PET-OMat-S (machine-learned potential) gives Pb2Cd6Se4TeS3 (Fmm2) (remark: doubtful: the cell and its end members may not have kept one structure) an energy of mixing from PbCd3Se2Te2 and PbCd3Se2S2 in the Pmm2 structure of 1.308 meV/atom.